Relaxed structures from a DFT study of interstitial Na at the perfect screw dislocation in SiC (F-43m)

They can include metastable forms and reference structures, such as a clean host or a free molecule. Learned potentials proposed many of the starting structures, and made any amorphous part.

The defect in the dipole's cell (C288NaSi288, charge +2, net moment 1 μB), relaxed in r2SCAN:
577
Lattice="16.3671 -15.1168 1.5399 15.8743 15.1168 -1.5401 0 0 12.3218" pbc="T T T"
Si 23.152 7.879 -0.746
C 10.639 7.192 -0.577
C 21.36 7.275 -0.591
Si 10.641 5.304 -0.522
Si 12.421 7.83 -0.47
Si 19.551 10.429 -0.462
C 14.235 4.706 -0.38
C 19.58 4.759 -0.431
Si 16.005 5.359 -0.373
C 16 7.244 -0.411
Si 17.776 7.895 -0.439
C 12.418 9.718 -0.448
C 17.771 9.781 -0.4
Si 14.194 10.366 -0.373
Si 14.258 2.821 -0.267
C 14.174 12.253 -0.268
C 17.826 2.223 -0.227
Si 15.94 12.911 -0.231
Si 17.861 0.337 -0.033
Si 26.067 0.253 0.027
Si 31.338 0.307 0.003
C 15.879 14.796 -0.041
C 10.924 -0.394 0.052
Si 4.426 0.368 0.066
C 19.764 -2.815 0.323
Si 10.877 -2.28 0.299
Si 22.998 0.456 0.269
C 4.375 2.248 0.297
Si 27.713 2.798 0.335
Si 21.532 -2.173 0.388
C 9.129 -2.99 0.525
C 25.927 2.14 0.457
Si 6.148 2.865 0.504
Si 9.096 -4.815 0.602
C 6.143 4.752 0.584
C 23.402 -5.348 0.67
Si 24.058 5.38 0.717
C 24.064 7.25 0.746
C 7.284 -5.361 0.841
Si 7.937 5.332 0.817
C 7.943 7.223 0.771
Si 25.2 -4.78 0.918
C 22.255 4.809 0.937
Si 9.742 7.808 0.929
C 25.202 -2.891 1.008
Si 22.239 2.966 1.04
Si 20.458 7.917 0.988
C 20.46 9.802 1.033
Si 5.424 -2.135 1.143
C 8.273 -0.463 1.122
C 9.805 2.142 1.076
C 11.551 4.681 1.064
Si 13.328 5.325 1.132
Si 18.676 5.392 1.116
C 13.322 7.212 1.089
C 18.678 7.274 1.085
Si 15.098 7.861 1.128
Si 11.528 10.326 1.086
C 3.652 -2.798 1.198
Si 26.979 -2.272 1.216
C 20.491 2.257 1.239
Si 11.573 2.793 1.179
C 16.906 4.738 1.178
C 15.092 9.747 1.16
Si 16.866 10.399 1.164
C 15.163 2.193 1.313
Si 16.921 2.854 1.289
C 16.841 12.285 1.274
C 26.945 -0.383 1.507
Si 1.756 0.34 1.542
Si 9.948 0.265 1.465
Si 15.222 0.308 1.519
Si 20.458 0.366 1.493
C 13.475 -0.351 1.564
C 5.321 -0.257 1.574
C 18.741 -0.294 1.562
Si 28.708 0.28 1.557
C 15.409 -12.924 1.743
Si 17.18 -12.268 1.769
C 17.08 -2.835 1.776
Si 13.518 -2.236 1.752
Si 18.84 -2.184 1.796
C 28.621 2.165 1.813
Si 3.478 2.874 1.839
C 17.155 -10.381 1.878
Si 13.586 -9.787 1.917
Si 18.932 -9.736 1.941
Si 15.349 -7.257 1.921
C 15.336 -5.37 1.886
Si 17.109 -4.724 1.886
C 11.756 -2.887 1.855
C 11.8 -10.432 1.984
C 13.569 -7.903 1.956
C 18.926 -7.847 1.969
C 20.706 -5.318 2.02
Si 11.766 -4.769 1.96
Si 8.182 -2.247 2.011
Si 9.988 -7.275 2.125
Si 20.709 -7.213 2.067
C 9.987 -5.402 2.123
Si 22.498 -4.704 2.147
C 22.506 -2.785 2.055
Si 7 0.443 2.106
C 7.054 2.306 2.097
Si 24.993 2.837 2.127
C 24.981 4.714 2.172
Si 23.153 7.897 2.339
Si 6.377 -4.689 2.445
C 8.859 4.691 2.429
C 26.118 -5.435 2.467
C 6.386 -2.792 2.539
C 23.178 2.359 2.538
Si 8.859 2.8 2.496
Si 21.348 5.426 2.511
C 10.643 7.188 2.51
C 21.358 7.295 2.498
Si 24.315 -2.273 2.552
Si 23.067 0.498 2.63
Si 10.646 5.304 2.562
Si 12.424 7.825 2.613
Si 17.773 7.895 2.642
C 12.423 9.71 2.637
Si 19.547 10.425 2.62
C 27.896 -2.904 2.731
C 14.229 4.703 2.701
C 19.576 4.774 2.651
Si 16.001 5.358 2.707
C 15.997 7.243 2.67
C 17.768 9.779 2.68
Si 14.197 10.362 2.71
Si 2.733 -2.174 2.802
Si 29.659 -2.243 2.835
C 12.479 2.159 2.784
Si 14.248 2.816 2.814
Si 19.576 2.898 2.763
C 14.181 12.249 2.817
C 17.825 2.231 2.855
Si 15.945 12.91 2.853
C 29.628 -0.355 3.035
C 2.635 -0.292 3.049
C 15.892 14.796 3.049
C 10.731 -0.376 3.137
C 16.127 -0.321 3.095
C 21.417 -0.252 3.092
Si 12.531 0.279 3.05
Si 17.861 0.347 3.058
Si 26.107 0.273 3.124
Si 31.372 0.307 3.078
Si 4.37 0.36 3.137
C 18.078 -12.892 3.287
Si 14.519 -12.296 3.322
C 14.421 -2.865 3.309
Si 16.179 -2.209 3.281
C 14.484 -10.409 3.432
Si 16.261 -9.76 3.428
Si 14.44 -4.75 3.418
C 19.77 -2.8 3.4
Si 10.835 -2.25 3.379
C 24.418 -0.462 3.436
C 4.374 2.249 3.377
Si 27.721 2.804 3.413
C 19.828 -10.359 3.488
C 16.247 -7.873 3.462
Si 12.675 -7.279 3.514
Si 18.026 -7.229 3.492
C 12.668 -5.398 3.486
C 18.016 -5.338 3.453
Si 19.794 -4.7 3.515
Si 21.539 -2.154 3.465
C 25.943 2.149 3.521
Si 10.904 -9.793 3.572
Si 21.609 -9.732 3.629
C 10.892 -7.918 3.618
C 21.608 -7.848 3.638
C 9.046 -2.817 3.602
Si 6.138 2.92 3.594
C 23.408 -5.367 3.745
Si 9.066 -4.736 3.681
C 6.139 4.78 3.671
Si 23.401 -7.258 3.795
Si 24.058 5.364 3.781
C 24.062 7.241 3.82
C 7.279 -5.336 3.926
Si 7.941 5.337 3.898
C 7.945 7.224 3.852
Si 25.225 -4.838 3.974
C 25.259 -3.001 4.034
C 22.253 4.793 4.016
Si 9.742 7.808 4.017
Si 22.244 2.937 4.085
Si 20.452 7.919 4.074
C 20.451 9.798 4.119
Si 5.424 -2.155 4.222
C 9.785 2.115 4.18
C 11.545 4.671 4.15
Si 13.325 5.32 4.216
Si 18.669 5.396 4.198
C 13.32 7.208 4.174
C 18.673 7.275 4.168
Si 15.098 7.859 4.211
C 15.092 9.746 4.244
Si 11.528 10.32 4.169
Si 16.867 10.4 4.248
C 3.65 -2.808 4.278
Si 27.016 -2.296 4.274
C 20.487 2.277 4.312
Si 11.563 2.779 4.269
C 16.902 4.74 4.258
C 15.158 2.194 4.389
Si 16.913 2.857 4.368
C 16.843 12.286 4.359
C 27.065 -0.4 4.527
Si 20.5 0.413 4.541
C 13.468 -0.355 4.611
C 5.261 -0.29 4.632
Si 1.767 0.34 4.635
Si 15.21 0.307 4.582
Si 28.768 0.275 4.617
Si 6.981 0.417 4.623
C 18.781 -0.285 4.651
Si 9.9 0.241 4.723
C 15.421 -12.923 4.824
Si 17.187 -12.267 4.849
Si 13.512 -2.24 4.821
C 11.751 -2.895 4.912
C 17.089 -2.829 4.86
Si 18.852 -2.179 4.878
C 28.632 2.159 4.886
Si 3.48 2.874 4.924
C 17.158 -10.381 4.959
Si 13.588 -9.785 4.999
Si 18.934 -9.738 5.021
C 13.571 -7.9 5.039
C 18.924 -7.851 5.049
Si 15.35 -7.255 5.003
C 15.339 -5.368 4.969
Si 11.763 -4.775 5.028
Si 17.112 -4.721 4.968
C 11.805 -10.429 5.066
Si 20.706 -7.224 5.144
C 20.7 -5.332 5.096
C 22.489 -2.828 5.113
C 24.411 -0.496 5.098
Si 9.985 -7.28 5.185
C 9.983 -5.405 5.172
Si 22.489 -4.731 5.217
C 7.043 2.239 5.156
Si 24.99 2.813 5.157
C 24.97 4.695 5.243
Si 8.175 -2.298 5.269
Si 24.309 -2.341 5.448
Si 23.149 7.881 5.417
Si 6.365 -4.701 5.536
C 8.849 4.689 5.51
C 26.117 -5.436 5.555
C 6.367 -2.818 5.643
C 8.264 -0.47 5.61
C 23.164 2.263 5.564
Si 8.839 2.794 5.575
Si 10.641 5.303 5.646
Si 21.343 5.418 5.583
C 10.639 7.189 5.596
C 21.354 7.286 5.577
C 19.57 4.771 5.731
Si 12.421 7.826 5.698
Si 17.774 7.897 5.726
C 12.418 9.713 5.724
Si 19.549 10.43 5.704
C 27.896 -2.913 5.812
Si 23.071 0.461 5.834
Si 19.563 2.897 5.84
C 14.233 4.707 5.784
Si 16.003 5.361 5.79
C 15.999 7.245 5.754
C 17.77 9.782 5.764
Si 14.193 10.362 5.794
Si 2.737 -2.169 5.886
Si 29.66 -2.248 5.918
C 12.497 2.162 5.868
C 17.814 2.229 5.93
Si 14.256 2.822 5.895
C 14.173 12.249 5.904
Si 15.939 12.909 5.937
Si 26.065 0.235 6.003
C 29.637 -0.36 6.118
C 2.665 -0.286 6.141
Si 12.614 0.278 6.129
Si 17.842 0.345 6.13
C 15.881 14.794 6.134
C 10.922 -0.394 6.214
C 16.103 -0.321 6.165
C 21.432 -0.283 6.209
Si 31.374 0.306 6.164
Si 4.427 0.369 6.229
C 18.081 -12.891 6.37
Si 14.525 -12.295 6.401
C 14.409 -2.862 6.388
Si 16.171 -2.209 6.359
C 14.485 -10.41 6.512
Si 16.262 -9.761 6.508
C 16.248 -7.874 6.542
C 18.016 -5.341 6.533
Si 14.434 -4.75 6.498
C 19.776 -2.807 6.479
Si 10.876 -2.28 6.46
C 4.376 2.249 6.459
Si 27.703 2.78 6.477
C 19.829 -10.358 6.571
Si 10.895 -9.797 6.648
Si 12.668 -7.279 6.594
Si 18.026 -7.232 6.572
C 12.658 -5.395 6.566
Si 19.794 -4.709 6.594
Si 21.557 -2.205 6.554
C 25.908 2.104 6.561
Si 21.608 -9.726 6.719
C 10.881 -7.912 6.697
C 21.607 -7.844 6.723
C 9.128 -2.99 6.687
Si 6.149 2.867 6.666
C 6.144 4.754 6.745
C 23.402 -5.362 6.822
Si 9.094 -4.815 6.764
Si 23.401 -7.255 6.876
Si 24.059 5.352 6.854
C 7.941 7.229 6.934
C 24.061 7.231 6.9
C 7.283 -5.358 7.005
Si 25.202 -4.792 7.036
Si 7.938 5.336 6.979
C 25.205 -2.904 7.063
Si 22.223 2.93 7.149
C 22.253 4.778 7.079
Si 9.733 7.829 7.092
C 9.804 2.143 7.239
C 11.551 4.683 7.23
Si 20.458 7.915 7.154
C 20.459 9.8 7.199
Si 11.515 10.339 7.248
Si 26.988 -2.288 7.33
Si 5.423 -2.134 7.306
C 8.271 -0.462 7.284
Si 11.573 2.794 7.343
C 16.905 4.738 7.341
Si 13.328 5.326 7.297
Si 18.673 5.393 7.281
C 13.321 7.213 7.256
C 18.677 7.274 7.25
Si 15.098 7.861 7.293
C 15.09 9.746 7.327
Si 16.865 10.398 7.33
C 3.651 -2.798 7.363
C 20.469 2.254 7.379
C 16.838 12.283 7.442
C 26.973 -0.403 7.52
C 15.16 2.193 7.475
Si 16.917 2.855 7.453
Si 9.947 0.266 7.627
Si 20.422 0.378 7.635
C 13.47 -0.353 7.725
C 5.32 -0.256 7.738
C 18.73 -0.301 7.707
Si 1.756 0.339 7.711
Si 15.216 0.307 7.682
Si 28.726 0.273 7.663
C 15.421 -12.924 7.906
Si 17.186 -12.266 7.931
C 17.083 -2.838 7.936
Si 13.516 -2.238 7.913
C 17.157 -10.381 8.04
C 15.335 -5.373 8.046
Si 17.108 -4.727 8.047
C 11.754 -2.891 8.016
Si 18.843 -2.19 7.956
C 28.611 2.154 7.959
Si 3.478 2.874 8.002
C 11.791 -10.446 8.14
Si 13.579 -9.794 8.076
Si 18.933 -9.738 8.102
C 13.565 -7.908 8.116
C 18.924 -7.85 8.13
Si 15.346 -7.26 8.082
Si 11.763 -4.774 8.121
Si 20.706 -7.22 8.226
C 20.7 -5.329 8.179
C 22.492 -2.826 8.194
Si 8.181 -2.248 8.173
Si 24.983 2.797 8.222
Si 9.984 -7.284 8.282
C 9.984 -5.409 8.283
Si 22.49 -4.729 8.301
Si 6.999 0.445 8.269
C 7.054 2.308 8.259
C 24.966 4.683 8.321
Si 22.929 0.411 8.43
Si 23.154 7.883 8.495
C 26.096 -5.397 8.627
Si 6.376 -4.691 8.607
Si 24.296 -2.302 8.552
C 24.423 -0.477 8.629
C 23.147 2.247 8.614
C 8.858 4.697 8.591
C 6.386 -2.793 8.702
Si 8.859 2.804 8.658
Si 10.643 5.314 8.724
Si 21.356 5.396 8.666
C 10.636 7.207 8.672
C 21.363 7.273 8.657
C 19.58 4.762 8.813
C 15.998 7.241 8.833
Si 12.419 7.836 8.776
Si 17.774 7.893 8.806
C 12.411 9.724 8.801
C 17.769 9.777 8.843
Si 19.548 10.423 8.782
C 27.863 -2.889 8.89
C 12.48 2.158 8.947
Si 19.575 2.885 8.927
C 14.23 4.702 8.864
Si 16.002 5.357 8.871
Si 14.189 10.368 8.873
Si 2.73 -2.175 8.967
Si 29.636 -2.242 8.998
C 17.824 2.223 9.014
Si 14.249 2.815 8.977
C 14.163 12.255 8.981
Si 15.932 12.91 9.016
Si 26.123 0.241 9.072
C 29.579 -0.355 9.196
C 2.632 -0.293 9.217
C 16.124 -0.325 9.25
C 21.407 -0.282 9.194
Si 12.53 0.277 9.212
Si 17.859 0.338 9.223
Si 31.344 0.305 9.244
C 15.868 14.796 9.214
C 10.731 -0.377 9.298
Si 4.368 0.359 9.302
Si 16.178 -2.212 9.441
C 18.078 -12.892 9.451
Si 14.513 -12.3 9.478
C 14.419 -2.869 9.469
Si 10.834 -2.253 9.54
C 4.373 2.25 9.54
C 14.478 -10.414 9.592
Si 16.258 -9.763 9.588
C 16.244 -7.876 9.623
C 12.664 -5.404 9.646
C 18.014 -5.342 9.613
Si 14.437 -4.754 9.579
C 19.773 -2.81 9.559
Si 21.547 -2.176 9.617
C 25.92 2.131 9.636
Si 27.698 2.794 9.563
C 19.829 -10.358 9.65
Si 10.892 -9.81 9.726
Si 12.67 -7.287 9.674
Si 18.024 -7.233 9.653
Si 19.793 -4.707 9.677
Si 21.609 -9.729 9.791
C 10.885 -7.931 9.776
C 21.608 -7.845 9.8
Si 9.065 -4.741 9.84
C 9.046 -2.821 9.762
Si 6.137 2.922 9.757
C 6.139 4.784 9.833
C 23.398 -5.355 9.907
Si 24.059 5.348 9.933
Si 23.4 -7.249 9.959
C 7.942 7.235 10.014
C 24.062 7.228 9.977
C 7.279 -5.346 10.084
Si 25.193 -4.774 10.133
Si 7.941 5.344 10.06
C 25.19 -2.886 10.184
C 22.27 4.742 10.169
Si 9.733 7.836 10.175
Si 20.455 7.909 10.23
C 9.786 2.116 10.34
Si 22.231 2.872 10.274
C 11.546 4.673 10.308
C 13.32 7.211 10.331
C 18.676 7.268 10.328
C 20.453 9.79 10.277
Si 11.514 10.346 10.331
C 3.651 -2.809 10.44
Si 26.964 -2.266 10.435
Si 5.425 -2.157 10.383
Na 24.127 0.773 10.43
Si 11.564 2.78 10.429
C 16.907 4.735 10.42
Si 13.325 5.322 10.376
Si 18.676 5.387 10.36
Si 15.098 7.861 10.37
C 15.091 9.747 10.402
Si 16.867 10.4 10.406
C 20.483 2.24 10.471
Si 16.921 2.852 10.532
C 16.842 12.286 10.516
C 15.163 2.191 10.552
C 26.91 -0.374 10.671
Si 15.215 0.304 10.743
Si 20.527 0.365 10.719
C 13.471 -0.356 10.772
C 5.262 -0.292 10.793
C 18.781 -0.293 10.789
Si 1.753 0.339 10.798
Si 28.683 0.281 10.773
Si 6.982 0.417 10.784
Si 9.901 0.24 10.884
C 15.408 -12.926 10.985
Si 17.179 -12.27 11.01
C 17.086 -2.834 11.018
Si 13.513 -2.241 10.981
Si 18.85 -2.182 11.037
C 28.603 2.162 11.046
C 17.154 -10.383 11.119
C 15.336 -5.371 11.129
Si 17.11 -4.724 11.129
C 11.75 -2.897 11.073
Si 3.476 2.873 11.085
C 11.792 -10.437 11.225
Si 13.58 -9.79 11.158
Si 18.932 -9.739 11.182
C 13.567 -7.905 11.199
C 18.924 -7.851 11.21
Si 15.347 -7.258 11.163
Si 11.762 -4.777 11.189
Si 9.984 -7.285 11.344
Si 20.706 -7.221 11.307
C 9.982 -5.41 11.332
C 20.7 -5.328 11.26
C 22.484 -2.808 11.284
C 7.043 2.239 11.317
Si 22.486 -4.714 11.384
Si 8.175 -2.3 11.429
Si 24.99 2.895 11.428
C 24.975 4.738 11.424
C 26.095 -5.387 11.717
Si 6.367 -4.706 11.694
Si 24.285 -2.301 11.708
Si 8.839 2.795 11.735
C 8.849 4.689 11.669
Si 21.353 5.404 11.743
C 6.368 -2.821 11.802
C 8.265 -0.471 11.77
C 23.155 2.26 11.82
C 27.861 -2.881 11.978
Si 2.736 -2.169 12.044
C 12.499 2.162 12.027
Si 19.581 2.88 12.009
Si 29.634 -2.238 12.081
C 24.415 -0.535 12.161
C 29.571 -0.351 12.284
C 2.663 -0.287 12.298
C 16.113 -0.322 12.326
C 21.351 -0.299 12.329
Si 12.617 0.278 12.289
C 18.074 -12.892 12.531
C 14.411 -2.862 12.549
Si 16.173 -2.209 12.519
Si 14.508 -12.299 12.56
C 14.479 -10.413 12.672
C 19.828 -10.358 12.732
Si 16.258 -9.763 12.668
C 16.246 -7.877 12.703
Si 18.024 -7.233 12.733
C 12.659 -5.392 12.727
C 18.014 -5.344 12.695
Si 14.435 -4.748 12.659
Si 10.906 -9.783 12.813
Si 12.671 -7.275 12.755
Si 19.791 -4.706 12.758
Si 21.607 -9.724 12.881
C 10.885 -7.904 12.859
C 21.608 -7.84 12.885
Si 23.4 -7.246 13.041
